Calculated properties

| crystal | system | method | remark | result |
|---|---|---|---|---|
| gaseous SiCl(NMe2) | name: chloro(dimethylamido)silicon | binary-encounter-Bethe (BEB) theory on G0W0 levels//ωB97X-D3(BJ) | not checked against measurements | electron-impact total ionization cross section (TICS) at 70 eV 15.3 Å²; electron-impact total ionization cross section (TICS) at 100 eV 14.6 Å²; electron-impact total ionization cross section (TICS) at 200 eV 11.2 Å²; electron-impact total ionization cross section (TICS) at 500 eV 6.45 Å²; electron-impact total ionization cross section (TICS) at 1000 eV 3.87 Å² |
| Si(CH3)(OH)2–OSiH3 + OH⁻(aq) (Si–O cleavage, low-k SiCOH cluster model) | plus 6 explicit H2O, etchant conc. 1 M, proceeding associatively | ωB97M-V/C-PCM//B3LYP-D4 | this method missed its lab check | overall free-energy barrier ΔG‡ (25 °C, largest climb from the reactants or any earlier minimum) 57.4 kJ/mol; log10 of the Eyring rate constant per bond (s⁻¹) at 25 °C and 1 M etchant 2.7 |
| a-InGaZnO (In:Ga:Zn = 2:3:1) | Ga atom (neighbours O at 1.81, 1.83, 1.87 and 1.88 Å; nearest metal In at 2.93 Å; 3.88 Å from the defect) at interstitial H (charge +1; as a hydroxyl; nearest metals Ga at 2.3 Å, Ga at 2.6 Å, In at 2.6 Å, In at 3.0 Å and Ga at 3.0 Å) | HSE06 on r2SCAN geometries | such values missed their lab check; a learned potential made the glass | ⁷¹Ga QCC (C_Q) -24.5 MHz; asymmetry parameter of the nuclear quadrupole interaction 0.46 |
| cuprite (Cu2O) | Re_Cu defect | r2SCAN with HSE06 band edges | spin-orbit coupling matters here, and is left out; less sure for a partly filled d or f shell | (0/1+) thermodynamic transition level above the valence band edge 1.23 eV; (0/1+) thermodynamic transition level below the conduction band edge 0.80 eV; (1-/0) thermodynamic transition level above the valence band edge 1.67 eV; (1-/0) thermodynamic transition level below the conduction band edge 0.37 eV |
| Si(100)-(2×1), with one OH and one H on each dimer, and every OH on the same side of the row | band of the rock of CH2 bonded to C and N (mixed with the rock of CH3 bonded to C; the lower in wavenumber of 2 such; 3 modes per cell) at the reacting site after the step O-H* + Hf(NEtMe)4 → O-Hf(NEtMe)3* + HNEtMe, 1.2 nm² cell | rev-vdW-DF2 | not checked against measurements; the product may have lower forms | IR intensity per cell with the field normal to the surface 2.6 km/mol |
| the gas-phase protolysis Si(CH3)3(N(CH3)2) + CH3CH2OH → Si(CH3)2(N(CH3)2)(OCH2CH3) + CH4 | - | ωB97M-V//ωB97X-D3(BJ) | - | Eckart tunnelling correction κ for the highest-energy TS at 100 °C 1.8; Eckart tunnelling correction κ for the highest-energy TS at 200 °C 1.4; Eckart tunnelling correction κ for the highest-energy TS at 300 °C 1.3; Eckart tunnelling correction κ for the highest-energy TS at 400 °C 1.2 |
| a-InGaZnO (In:Ga:Zn = 2:1:3) | O atom (bonded to 1 In and 3 Zn; 3.65 Å from the defect) at interstitial H (charge -1; as H on metal; nearest metals Zn at 1.7 Å, In at 1.8 Å, Zn at 2.7 Å, Zn at 2.8 Å and Zn at 3.0 Å) | LAK on r2SCAN geometries | such values missed their lab check; a learned potential made the glass; usually not the lowest form at this charge; includes a lasting rearrangement of the glass | ¹⁷O NMR quadrupolar coupling parameter C_Q 1.50 MHz |
| Ru on the Sc site at the coincidence interface between Al3Sc(111) and O-terminated α-quartz SiO2(0001) | solute coverage 1 atom per 0.87 nm², 3:4 coincidence cell, 30° rotation, SiO2 strained 1.7% and 1.7% | RPBE | not checked against measurements; an idealized interface, with no sites tried inside the SiO2; the partner has distorted; a lower structure may exist; the solute relaxes over 1 Å off that site | ΔE_seg for the lowest-energy segregation site, bulk Al3Sc substitutional reference (negative = attractive) -0.75 eV |